compound; symmetry; system; theory; remark; result
gas-phase reaction TeBr2 → TeBr + Br; -; -; a collision-limit estimate on r²SCAN-D4//PBE0-D3(BJ); "not checked against measurements; spin-orbit coupling is treated only roughly"; "log10 of an upper bound on the high-pressure rate constant in s⁻¹ (200 °C) -6.8; log10 of an upper bound on the high-pressure rate constant in s⁻¹ (300 °C) -2.9; log10 of an upper bound on the high-pressure rate constant in s⁻¹ (400 °C) -0.1"
beta-Si₃N₄; P6₃/m; V_N-Si_N, N sites: CN = 3 to Si, d_avg = 1.73 Å, and CN = 3 to Si, d_avg = 1.74 Å, M = 0 μB (q = 0), 1 μB (q = -1), metastable at q = -1; HSE06 + one-dimensional multiphonon theory; "one charge is never the lowest (negative U); depends on where the coupling is taken; such values missed their lab check badly, and real capture can be far faster"; "direct multiphonon capture cross-section at 300 K (electron capture at charge 0) 3.6e-21 cm²; direct multiphonon capture cross-section at 150 K (electron capture at charge 0) 2.3e-21 cm²; direct multiphonon capture cross-section at 450 K (electron capture at charge 0) 7.5e-21 cm²; direct multiphonon capture coefficient at 300 K (electron capture at charge 0) 4.9e-14 cm³/s; activation energy of the capture cross-section near 300 K (electron capture at charge 0) 0.03 eV"
the second transition state in the aqueous cleavage of the Si-N bond of Si(NH2)3-N(SiH3)2 (a cluster model of silicon nitride) by water (helped by ethylenediamine); -; "3 further explicit waters, etchant at 1 mol/L, associative path; at this point: H transfer"; ωB97M-V/SMD//B3LYP-D4; -; "Si-N Wiberg bond order (bond to the leaving group) 0.65; intrinsic atomic orbital charge on the central Si 1.68 e; intrinsic atomic orbital charge on the leaving N -1.32 e"
Si-terminated ZrSi₂(021) surface with one Si atom at 0.4 Å depth replaced by Cu; -; axes c < a < b, Cu relaxes off the site; r²SCAN+rVV10 on rescaled rev-vdW-DF2 geometries; the same calculation in rev-vdW-DF2 missed its lab check on pure metals; "substitution energy (Cu taken from solid Cu, Si returned to solid Si) -0.11 eV; segregation energy (from the like site 5.3 Å deep, negative if this site is favored) -1.21 eV"
NiSi; Pnma; Si migration by the vacancy mechanism, self-diffusion, axes b < a < c; RPBE on r²SCAN geometries; "not checked against measurements; activation energies built on it missed their lab check"; "migration barrier (along [010]) 1.25 eV; upper bound on the migration barrier (in all three dimensions) 1.40 eV"
the reaction Me-amd* + O* → CH3NC(CH3)NCH2* + OH* on Ir(111); -; Me-amd: N,N'-dimethylacetamidinate; harmonic transition-state theory on RPBE//rev-vdW-DF2; -; "log10 of the forward rate constant in s⁻¹ (200 °C, per site at unit coverages) -1.0; log10 of the forward rate constant in s⁻¹ (300 °C, per site at unit coverages) 1.3; log10 of the forward rate constant in s⁻¹ (400 °C, per site at unit coverages) 3.0; log10 of the backward rate constant in s⁻¹ (300 °C, per site at unit coverages) 1.9"
aqueous [La(HO2)(H2O)7]²⁺; -; "distorted capped square antiprismatic, singlet, ligand bound by 1 O and 1 OH, protonated at coordinated O; ligand, in any protonation state: peroxide"; B3LYP-D4/C-PCM with no outer waters; -; highest harmonic wavenumber 3843 cm-1
loss of I⁻ from gaseous SbI₂⁻ to give SbI; -; -; ωB97M-V//ωB97X-D3(BJ); "not checked against measurements; a ground state's spin is unsure"; dissociation energy at 0 K 1.14 eV
a-In–Ga–Zn–O with cation ratio In:Ga:Zn = 3:1:2; -; "In atom (bonded to 5 O; to 6 O without the defect; 2.39 Å from the defect) at an O vacancy holding one H (charge +1; as H on metal; the missing O was bonded to 4 In; nearest metals In at 2.0 Å, In at 2.3 Å, In at 2.4 Å, In at 2.4 Å and In at 3.4 Å)"; DFT (r2SCAN); "such values missed their lab check, which had only other elements; a learned potential made the glass; the structure isn't a minimum in HSE06; includes a lasting rearrangement of the glass"; "quadrupole coupling C_Q of ¹¹⁵In -125 MHz; field-gradient asymmetry η 0.76"
Si(nPr)Cl3 adsorbed on bare TiN(100); -; coverage 0.86 per nm², reacted: split into SiC3H7Cl2 (on Ti) and Cl (on Ti), 1 Si-Cl bond opened; rev-vdW-DF2; "the same calculation in r2SCAN+rVV10 missed its lab check; other products may be lower"; reactive adsorption energy from the gas (negative if exothermic) -2.23 eV
free-standing (010) slab of nonpolar orthorhombic (Pbcn) ZrO₂ with 8 cation layers; -; indexed with a = 5.0 Å, b = 5.6 Å, c = 5.2 Å, no adsorbates; r²SCAN+rVV10; "not checked against measurements; the Pbcn crystal isn't quite a minimum; the film left that phase as it relaxed, and what it became depends on the search"; "mean bond length in cation layer 1 (counted from the surface, mean of both faces) 2.063 Å; mean bond length in cation layer 2 (counted from the surface, mean of both faces) 2.126 Å; mean bond length in cation layer 3 (counted from the surface, mean of both faces) 2.143 Å; mean bond length in cation layer 4 (counted from the surface, mean of both faces) 2.148 Å"
an isolated pair of neutral Si and Co atoms; -; lowest electronic state found, spin-unrestricted; scalar-relativistic Hartree-Fock; unlike r2SCAN's; "net number of unpaired spins (0.9 Å apart) 3; net number of unpaired spins (1.1 Å apart) 3; net number of unpaired spins (1.2 Å apart) 3; net number of unpaired spins (1.3 Å apart) 3; net number of unpaired spins (1.4 Å apart) 3; net number of unpaired spins (1.5 Å apart) 3"
C₂H₆ adsorption complex on clean Ni(111); -; 1.20 intact molecules per nm²; r²SCAN+rVV10; -; "net Bader charge on the adsorbate -0.02 e; work function change on adsorption -0.40 eV; magnitude of the adsorbate's Hirshfeld spin moment 0.01 μB"
8-formula-unit perovskite SrTiO₃ cell containing 1 Ga and 1 Nb in place of Ti atoms; -; lowest-energy configuration found, zero stress, space group P1, pseudocubic axes a ≤ b ≤ c, single-domain response at 0 K and constant strain; DFT-LDA; "the same calculation in r2SCAN+rVV10 missed its lab check; functionals disagree over twofold along one direction; the cell is polar, so this may be a frozen ferroelectric's response; omits the quantum motion that keeps real SrTiO3 non-polar"; "mean static permittivity 197; static permittivity along a 145; static permittivity along b 146; static permittivity along c 300"
gas-phase dissociation Y(MeCp)3 → Y(MeCp)2 + MeCp; -; -; ωB97M-V//ωB97X-D3(BJ); not checked against measurements; bond dissociation energy at 0 K 4.10 eV
solute Si(CH₂SiH₃)₂F-CH₂SiH₃ in liquid H2O; -; prior to attack on the bond marked by the dash; B3LYP-D4/C-PCM; -; Si-C distance (bond to the leaving group) 1.859 Å
Ru(0001) (clean surface); -; "reaction Hthd → thd* + H* (by O-H scission; Hthd = 2,2,6,6-tetramethyl-3,5-heptanedione (enol)), surface cell area 1.57 nm²"; r²SCAN+rVV10; -; Bader charge of the reacting H atom at the transition state 0.14 e
interstitial O in amorphous In-Ga-Zn oxide (In:Ga:Zn = 3:2:1); -; charge 0, as a peroxide ion, with O bonded to Ga at 1.91 Å, In at 2.16 Å, and O bonded to Zn at 1.98 Å, Ga at 2.01 Å; DFT (r2SCAN); a learned potential made the glass; "O-O bond length 1.466 Å; highest harmonic wavenumber of the defect's atoms, with the host held 910 cm-1; mean Bader charge of that O -0.71 e"
a Si dangling bond (backed by two Si and one O) near the interface of Al2O3 on Si(001); -; 0.6 Å into the Si from interface 1, the upper (001) face of Si against Al2O3, total charge 0, reaction: Si-H + H2O → Si-OH + H2; r²SCAN + transition-state theory with a kT/h prefactor; "one path at one site in one model; not checked against measurements"; "log10 of the zero-point-corrected forward rate per second (at 125 °C) -2.7; log10 of the zero-point-corrected forward rate per second (at 400 °C) 3.9; log10 of the zero-point-corrected reverse rate per second (at 125 °C) -4.2; log10 of the zero-point-corrected reverse rate per second (at 400 °C) 3.0"
an O vacancy near the interface of amorphous Al2O3 on amorphous In3GaZn2O8; -; 2.1 Å into the amorphous Al2O3 from interface 2, at a site bonded to 2 Al; hybrid DFT (HSE06); "one site in one model; not converged with the cell's size; a lower structure may be missing; this method missed its lab check"; effective correlation energy U (charge +1) -1.48 eV
Al-terminated RuAl(100) surface with one Al atom at 5.8 Å depth replaced by Ru; -; -; r²SCAN+rVV10 on rescaled rev-vdW-DF2 geometries; "the same calculation in rev-vdW-DF2 missed its lab check on pure metals; magnetic, but relaxed without spin"; substitution energy (Ru taken from solid Ru, Al returned to solid Al) 2.41 eV
adsorbate-free Ge(100)-p(2×2), buckled dimers; -; etch step CF4(g) → CF3 (on 1 Ge) + F (on 1 Ge) (CF4 breaking its C-F bond), 1.28 nm² supercell; r²SCAN+rVV10; -; "zero-point correction to the activation barrier (from the adsorbed state) -0.08 eV; zero-point correction to the transition-state energy (relative to the separated reactants) -0.07 eV; zero-point correction to the adsorption energy before reaction 0.01 eV; zero-point correction to the reaction energy (from the separated reactants to the product) -0.04 eV"
splitting of Al(CH₃)₂ClI* into Al(CH₃)ClI* + CH₃* on the mixed aluminum/scandium-terminated Al₃Sc(111) surface; -; -; harmonic transition-state theory on r²SCAN+rVV10//rev-vdW-DF2; "the same calculation in rev-vdW-DF2 missed its lab check on barriers; a lower path, on which other bonds change too, may exist; the saddle is mainly another motion than the bond's breaking"; "log10 of the forward rate constant in s⁻¹ (200 °C) 1.0; log10 of the forward rate constant in s⁻¹ (300 °C) 2.8; log10 of the forward rate constant in s⁻¹ (400 °C) 4.1; log10 of the backward rate constant in s⁻¹ (300 °C, per site at unit coverages) -0.5"
the gas-phase dissociative ionization e⁻ + AlH(OMe)2 → AlH(OMe) + OCH3⁺ (rearranged) + 2 e⁻; -; -; CCSD(T)//ωB97X-D3(BJ); not checked against measurements; thermochemical threshold energy at 0 K 12.14 eV
Ga/V co-doped tetragonal ZrO₂ (P42/nmc) with 6.25% Ga and 6.25% V on the cation sites; -; 0 GPa, Zr₂₈Ga₂V₂O₆₄ quasirandom supercell, single configuration; DFT-LDA; "the same calculation in r2SCAN+rVV10 missed its lab check; the tetragonal cell is distorted, and is tetragonal only on average"; "mean static permittivity (at fixed strain) 32.9; lowest principal static permittivity (at fixed strain) 20.4; middle principal static permittivity (at fixed strain) 35.9; highest principal static permittivity (at fixed strain) 42.3"
α-cristobalite SiO₂(101) slab with single (Q3) silanols at a coverage of 4.9 nm⁻²; -; "C atom (in C12H14Hf; bonded to 3 H and C; one of 2 alike) of the adsorbed product of the step O-Hf(MeCp)2(OMe)* + H → O-Hf(MeCp)2* + MeOH (earlier: Hf(MeCp)2Me(OMe) binds at O-H and loses Me as CH4), surface coverage 0.61 nm⁻²"; PBEsol ΔSCF on r²SCAN+rVV10 geometries; "its lab check passed, but had no case like this; the product may have lower forms"; core-level C 1s binding energy (from the vacuum level of the adsorbate-free surface, calibrated to one measured line) 290.15 eV
amorphous In-Ga mixed oxide with a molar In-to-Ga ratio of 1:1; -; "In atom (bonded to 5 O and 1 H; to 5 O without the defect; 1.99 Å from the defect) at an O vacancy holding one H (charge +1; as H on metal; the missing O was bonded to 3 In; nearest metals In at 2.0 Å, In at 2.2 Å, In at 2.5 Å, Ga at 3.4 Å and In at 3.4 Å)"; DFT (r2SCAN); "such values missed their lab check, which had only other elements; a learned potential made the glass"; "quadrupole coupling C_Q of ¹¹⁵In -352 MHz; field-gradient asymmetry η 0.78"
HfF₄(100) with a single extra HfF₄ formula unit; -; ligand transfer F* + AlCl(CH3)2 → CH3* + AlFCl(CH3), which hands CH3 to the added Hf atom (originally bonded to 6 F), 1.52 nm² supercell; ωB97M-V//r²SCAN+rVV10; not checked against measurements; "adsorption energy before reaction (negative if bound) -1.99 eV; reaction energy (from the separated reactants to the separated products) 0.34 eV; reaction energy (from the separated reactants to the adsorbed products, before desorption) -1.12 eV; desorption energy of the gaseous product 1.46 eV"
half-Heusler MgNiSb; F4̄3m; single-crystalline, (111) top surface, I ∥ [101̄], specularity parameter p = 0 at all surfaces; r²SCAN + a Boltzmann size-effect model; "not checked against measurements; its bulk resistivity comes from a calculation that missed its lab check"; "thin-film resistivity at 295 K (5 nm thick) 20.9 μΩ cm; thin-film resistivity at 295 K (10 nm thick) 14.6 μΩ cm; thin-film resistivity at 295 K (20 nm thick) 11.3 μΩ cm"
Pca2_1 Hf₀.₅Zr₀.₅O₂ (101) slab in vacuum (8 cation layers); -; polar along c, Hf and Zr ordered in alternate layers, after adsorption of 1 H₂O on each face of the 37 Å² cell; r²SCAN+rVV10; "not checked against measurements; it may have no barrier to the lower form; only metastable"; "effective coordination number in cation layer 7 (counted from the polarization's positive face) 6.1; effective coordination number in cation layer 8 (counted from the polarization's positive face) 5.6"
Al(Me-amd)(C₂H₅)₂(a) → Al(C₂H₅)₂(a) + Me-amd(a) over NiAl(110) with Al/Ni termination; -; Me-amd: N,N'-dimethylacetamidinate; r²SCAN+rVV10//rev-vdW-DF2; this method puts whole depositions too far uphill; reaction energy (each species adsorbed separately) 0.12 eV
low-density amorphous InGaZnO₄ (5.53 g/cm³); -; "Ga atom (bonded to 4 O; 3.65 Å from the defect) at an O vacancy (charge +2; the missing O was bonded to 2 In and 2 Ga; nearest metals In at 2.3 Å, Ga at 2.5 Å, In at 2.6 Å, Ga at 3.0 Å and Ga at 3.3 Å)"; HSE06 on r²SCAN geometries; "such values missed their lab check; a learned potential made the glass"; quadrupole coupling C_Q of ⁷¹Ga 23.5 MHz